compound & symmetry & case & functional & remark & result & lab value \\
\hline
Ba1 Sb2 & Cmmm, orthorhombic & - & SCAN & doubtful: it includes the strain energy of another functional's geometry & energy difference ΔE with respect to the P21/m phase 55.22 meV/atom & - \\
Ba2 In1 O6 Ta1 & P4/mmm, tetragonal & - & DFT (PBEsol) & - & lattice parameter along the a axis 4.112 Å; unit-cell parameter c 8.418 Å; volumetric mass density 7.774 g/cm^3; ⟨d$_{NN}$⟩ 2.174 Å; minimum first-shell distance around Ba 2.825 Å; maximum first-shell bond length around barium 3.064 Å & - \\
N3 Ru1 Ta2 & P3, trigonal & - & DFT (r2SCAN) & - & formation energy per atom -0.7 eV per atom & - \\
Si4 Ti3 Zr1 & Pmmm, orthorhombic & - & DFT-LDA & - & V/N 15 Å^3/atom & - \\
Cu2FeSnS4 & Fmm2 & +1.5% uniaxial strain along [100] & PBE0 & - & net magnetization 0.0 μB per atom & - \\
Cd2 S1 Se1 & R3m, rhombohedral & - & DFT (PBE) & - & volumetric mass density 4.996 g/cm^3; ⟨d$_{NN}$⟩ 2.598 Å; lattice parameter along the a axis 4.287 Å; unit-cell parameter c 21.04 Å; avg. NN distance at the Cd site (4 neighbors) 2.628 Å & - \\
TiMo3Ru4 & Cmmm & - & PET-OMat-S (machine-learned potential) & - & compression modulus 252 GPa & - \\
In2 S3 & P6$_1$, hexagonal & - & DFT (PBEsol) & - & volumetric mass density 4.215 g/cm^3; ⟨d$_{NN}$⟩ 2.461 Å; lattice parameter along the a axis 6.909 Å; unit-cell parameter c 18.63 Å; avg. NN distance at the S site (3 neighbors) 2.534 Å & In2 S3 (β, I41/amd): density 4.61 g/cm³ \\
Ga1 In1 N2 & P3m1, trigonal & - & PET-MAD-S 1.6 (machine-learned potential) & - & C$_{44}$ 62.87 GPa; Hill-averaged Poisson ratio 0.298; empirically estimated Vickers hardness 11.15 GPa; polycrystalline longitudinal sound velocity 6.256 km/s; polycrystalline shear wave velocity 3.354 km/s; Debye temperature derived from elastic moduli 469.0 K & - \\
BaCuB2O5 & C2 & - & DFT (PBE) & - & maximum site-projected spin moment 0.590 μB & - \\
Al2 Ni1 Ru1 & P4/mmm, tetragonal & uniaxial [001] strain of +3.6%, laterally clamped & DFT-LDA & - & ⟨d$_{NN}$⟩ 2.541 Å; minimum first-shell distance around Ni 2.538 Å; maximum first-shell bond length around nickel 2.948 Å & - \\
Pb1 Sn1 Te2 & Pmma, orthorhombic & (001) biaxial strain, ε = -0.5% & optB88-vdW & doubtful & mean density of states in a window of roughly ±0.2 eV centred on E$_F$ 0.065 states/eV per atom & - \\
PtSeTe & P3m1 & - & optB88-vdW & - & formation energy per atom -0.3 eV per atom & - \\
O1 Ru1 S1 & Pmn2$_1$, orthorhombic & (001) biaxial strain, ε = +0.8% & SevenNet-l3i5 (machine-learned potential) & - & V/N 13 Å^3/atom & - \\
Al1 La1 O3 & Imma, orthorhombic & (001) biaxial strain, ε = -2% & DFT (PBEsol) & - & maximum first-shell bond length around lanthanum 2.967 Å; lattice strain perpendicular to the (001) planes 1.183 % & - \\
S2 V1 & - & nanosheet & DFT (PBE) & - & ionization potential 5.9 eV & - \\